DFT results

formula; symmetry; theory; shortest Cu–Zn bond length [Å]; shortest V–V distance [Å]
VCu₄Zn₅; P4/mmm; DFT-r2SCAN; 2.56; 2.68